sphalerite-structure AlN:Lu (25 at.% of cations), unstressed, disorder represented by a single Al36Lu12N48 quasirandom cell by r²SCAN+rVV10 => effective coordination of Al atoms 4.0, d_mean(Al), bond length 1.914 Å, effective coordination of Lu atoms 4.0, d_mean(Lu), bond length 2.151 Å, effective coordination of N atoms 3.7, d_mean(N), bond length 1.944 Å
silanol-terminated SiO2(101) in the α-cristobalite structure, αOH = 4.9 OH/nm² (single silanols only), reaction Hf-O-H* + TiCl4 → Hf-O-TiCl3* + HCl (next cycle's ligand exchange; following O-H* + HfCl4 → O-HfCl3* + HCl and then O-HfCl3* + H2O → O-HfCl2(OH)* + HCl and then O-HfCl2(OH)* + H2O → O-HfCl(OH)2* + HCl and then O-HfCl(OH)2* + H2O → O-Hf(OH)3* + HCl; the grafted Hf is bonded to one O and one OH of the surface), A = 1.63 nm² per surface cell by rev-vdW-DF2//r²SCAN+rVV10 (remark: r2SCAN+rVV10 missed its lab check on barriers; a lower path may exist; other bonds change too) => energy barrier measured from the start of the path 1.02 eV, energy of the transition state above the separated reactants -0.17 eV, reverse barrier from the adsorbed products 0.18 eV, overall kinetic barrier for reaction and desorption (largest cumulative climb between any state and a later one) 1.08 eV
the reaction Ir(CH2CHCH2)(CO)3* → Ir(CH2CCH2)(CO)3* + H* on Ir(111) by RPBE//rev-vdW-DF2 (remark: a bond is so stretched that an adsorbate may be little more than its pieces; a ligand is bound by another atom than usual; the barrier may be far too high, as the path may not begin at the reactant's lowest pose; it probably has a faster way to split) => barrier height from the adsorbed reactant to the transition state 0.52 eV
aqueous conversion of [Cr(C4H4O6)(H2O)4]⁺ (octahedral, quartet, ligand bound by 1 alcohol O and 1 carboxyl O, protonated at alcohol O and carboxyl O) to [Cr(C4H4O6)(H2O)3]⁺ (octahedral, quartet, ligand bound by 1 alcohol OH and 2 carboxyl O, protonated at alcohol O and coordinated alcohol O), balanced by liquid water; ligand, in any protonation state: L-tartrate by PBE0-D3(BJ)/SMD//B3LYP-D4 with no outer waters (remark: not checked against measurements) => standard Gibbs energy change at 25 °C 5.4 kJ/mol
rhombohedral NbBe3 in R-3m, r2SCAN lattice parameters and atomic positions by r²SCAN + Boltzmann transport with a constant mean free path (remark: this method missed its lab check) => 295 K Hall concentration (unsigned, from the mean Hall coefficient) 1.49 ×10²² cm⁻³, Hall mobility per nm of mean free path at 295 K 2.19 cm2/V·s
pristine am-InGaZnO4 surface, C atom (bonded to 4 C) of intact adsorbed dicobalt hexacarbonyl tert-butylacetylene, coverage 0.86 × 10¹⁴ cm⁻² by r²SCAN ΔSCF on r²SCAN+rVV10 geometries (remark: not checked against measurements; one small patch, and a learned potential made the glass) => core-level C 1s binding-energy shift (relative to C bonded to 4 C in gaseous CCTBA) -0.23 eV, initial-state part of the C 1s shift (relative to C bonded to 4 C in gaseous CCTBA) 0.55 eV, final-state (screening) part of the C 1s shift (relative to C bonded to 4 C in gaseous CCTBA) -0.78 eV
reaction CCHC* → CHC* + C* on Rh(111) precovered with 4.0 CO per nm², in-plane cell area 1.01 nm² by optB88-vdW//rev-vdW-DF2 (remark: the same calculation in rev-vdW-DF2 missed its lab check on clean surfaces' barriers) => barrier height from the adsorbed reactant to the transition state 1.27 eV, activation energy of the reverse reaction from the separately adsorbed products 1.03 eV, change in transition-state energy from the clean surface, with both energies relative to the gas 0.14 eV
amorphous oxide of In and Ga in the atomic ratio 1:5, In atom (bonded to 6 O; 3.90 Å from the defect) at an O vacancy (charge +2; the missing O was bonded to 3 Ga; nearest metals Ga at 2.0 Å, Ga at 2.2 Å, Ga at 2.3 Å, Ga at 3.2 Å and Ga at 3.9 Å) by DFT (r2SCAN) (remark: not checked against measurements; a learned potential made the glass; without the cell's charged background, about 0.2 eV higher per unit of positive charge; with the core hole its sign may differ) => initial-state chemical shift of the In 1s binding energy from its mean in the defect-free film -0.06 eV, defect-induced initial-state shift in the In 1s binding energy of the same atom 0.26 eV
[MoO2(H2O)4]²⁺(aq) ⇌ [MoO2(OH)(H2O)3]⁺(aq) + H⁺(aq) by r²SCAN-D4/SMD//B3LYP-D4 with no outer waters and a literature proton hydration energy (remark: the same calculation in ωB97M-V/SMD missed its lab check; the method's mean absolute error on like measurements is 4.0 log units) => pKa (25 °C) -14.0
cadmoselite (cadmium(II) selenide), substitutional Sb impurity at the Cd site (SbCd), μi = μi(pure element) for every species by hybrid DFT (HSE06) (remark: not checked against measurements) => defect formation energy E^f for a mid-gap Fermi level 1.87 eV, favored charge state for the Fermi level at the gap center 1 e, charge-state +2 formation energy (EF at the VB maximum) 0.82 eV, charge-state +1 formation energy (EF at the VB maximum) 1.08 eV
bare W(110) surface, HfCl4 adsorbed on a full inhibitor layer of 1,3-dimethylimidazol-2-ylidene (bound by IMe → C5H7N2* + ½ H2; 3.4 per nm²), less one molecule per cell,, A = 1.48 nm² per cell by transition-state theory on optB88-vdW//r²SCAN+rVV10 (remark: not checked against measurements; a better pose may have been missed; with estimated vibrations) => Arrhenius activation energy of molecular desorption at 250 °C 0.66 eV, log10(k_des/s⁻¹) for molecular desorption at 150 °C 8.6, log10(k_des/s⁻¹) for molecular desorption at 250 °C 10.1, log10(k_des/s⁻¹) for molecular desorption at 350 °C 11.1
an isolated pair of neutral V and Te atoms, lowest electronic state found, spin-unrestricted by scalar-relativistic PBE0 (remark: unlike r2SCAN's) => net unpaired electron count at an internuclear distance of 1.4 Å 3
gaseous Ru(C4H6)(CO)2, name: (butadiene)dicarbonylruthenium by B2GP-PLYP-D3(BJ)//ωB97X-D3(BJ) (remark: not checked against measurements) => vertical ionization energy 8.35 eV, AIE 7.42 eV, EA_vert 0.98 eV, adiabatic EA 1.32 eV, negative-ion vertical detachment energy 1.55 eV
wurtzite Al0.75Sc0.25N with Zn on 8.33% of the cation sites and Ti on 8.33% of the cation sites, stress-free, one quasi-random Al28Sc12Ti4Zn4N48 cell, single domain by DFT (r2SCAN) (remark: not checked against measurements) => elastic stiffness C11 306 GPa, elastic stiffness C12 144 GPa, elastic stiffness C13 129 GPa, elastic stiffness C33 222 GPa, elastic stiffness C44 96 GPa
amorphous oxide of In and Zn in the atomic ratio 5:1, O atom (bonded to 3 In and 1 Zn; 3.25 Å from the defect) at an O vacancy (charge +2; the missing O was bonded to 4 In and 1 Zn; nearest metals Zn at 2.2 Å, In at 2.5 Å, In at 2.6 Å, In at 2.7 Å and In at 2.8 Å) by DFT (r2SCAN) (remark: not checked against measurements; a learned potential made the glass; without the cell's charged background, about 0.2 eV higher per unit of positive charge; with the core hole its sign may differ) => initial-state chemical shift of the O 1s binding energy from its mean in the defect-free film 0.20 eV, defect-induced initial-state shift in the O 1s binding energy of the same atom 0.34 eV
elemental silicon, complex of an As substitutional and a Pt substitutional (AsSi–PtSi), charge -1, spin 1, about C3v symmetry, nucleus: Si with 4 Si at 2.36 Å, 5.93 Å from the atom with the most spin, mean of 6 alike by DD-PBE0 on HSE06 geometries (remark: the ground state is unsure; sensitive to the k-mesh) => net spin within the atom's Voronoi cell 0.035 electrons
cubic copper in Fm-3m, freestanding 0.62-nm-thick (111)-oriented thin film, slab of 3 atomic layers, ordered H adlayer (9 atoms/nm²) on the top surface by DFT (r2SCAN) => vertical distance of hydrogen above the slab's uppermost atom 0.85 Å, shortest H(ads)–Cu interatomic distance 1.70 Å
zinc-blende Ge0.5Si0.5, substitutional Mn impurity at the Si site (MnSi) by DFT (r2SCAN) => r_min(Mn–Ge), charge state q = 0 2.44 Å, off-center displacement of Mn (charge state 0) 0.06 Å, r_min(Mn–Ge), charge state q = -1 2.42 Å, off-center displacement of Mn (charge state -1) 0.07 Å, r_min(Mn–Ge), charge state q = -2 2.39 Å, off-center displacement of Mn (charge state -2) 0.13 Å
polar o-HfO2 with 6.25% of the cations replaced by Al and 1.56% of the O sites left vacant as compensation, biaxially strained (-3%) (001) film, one Hf30Al2O63 special quasi-random supercell, monodomain state, direction 1 the long axis and direction 3 the polar axis, with P measured from fluorite by DFT (LDA) (remark: not checked against measurements) => e33 -0.10 C/m², e31 0.34 C/m², e32 -1.42 C/m², e15 0.26 C/m², e24 1.16 C/m²
amorphous mixed oxide of indium, gallium and zinc in the atomic proportions 5:1:6, In atom (bonded to 6 O; to 5 O without the defect; 3.94 Å from the defect) at interstitial H (charge -1; as H on metal; nearest metals Zn at 1.7 Å, Zn at 1.8 Å, In at 2.6 Å, In at 2.9 Å and Ga at 3.0 Å) by LAK on r²SCAN geometries (remark: such values missed their lab check, which had only other elements; a learned potential made the glass; usually not the lowest form at this charge) => C_Q(¹¹⁵In) 337 MHz
4H-SiC in P63mc, Na on Si's site, on the 2a site with 4 C neighbours at a mean 1.88 Å by DFT (r2SCAN) (remark: this charge state isn't settled) => sodium Bader net charge at a total defect charge of +1 0.80 e
ionizing electron–molecule collision e + Pd(O2CH) → O2CH + Pd⁺ + 2e in the gas phase by B2GP-PLYP-D3(BJ)//ωB97X-D3(BJ) (remark: not checked against measurements) => thermodynamic threshold energy at 0 K 11.35 eV
N_O defect in a-In-Ga-Zn-O with a cation ratio of In:Ga:Zn = 1:3:2, site average, EF at the conduction-band edge, referenced to ½N2 and ½O2 by hybrid DFT (HSE06) (remark: a learned potential made the glass; not checked against measurements, and a related check on crystals missed) => defect formation energy, q = +1 5.90 eV, defect formation energy, q = -1 3.54 eV
ZrF4 in its bulk form in C2/c, etch reaction ZrF4(s) + 3 CF3COOH(g) → ZrF(CF3COO)3(g) + 3 HF(g) by ωB97M-V//r²SCAN+rVV10 (remark: only r2SCAN+rVV10 has a lab check's verdict) => net reaction energy per atom removed 3.14 eV